Simulation summary

Interstitial O next to interstitial O in monoclinic HfO2 [P21/c] (charge -1, spin 1/2, about C1 symmetry, nucleus: Hf with 7 O at 2.05 to 2.25 Å, 3.02 Å from the atom with the most spin) was studied in HSE (remark: this charge is never the stable one; the isotropic part lacks core polarization), where its Hf-177 isotropic HFCC equals -11.4 MHz and its ¹⁷⁷Hf anisotropic hyperfine parameter b (A∥ = a + 2b) equals -0.39 MHz.